DFT results

zinc hafnium nitride ZnHfN<sub>2</sub> (I-42d, #122), biaxially strained by +2.4% in the (001) plane, cell otherwise fixed | HSE06 | theoretical band gap 3.3 eV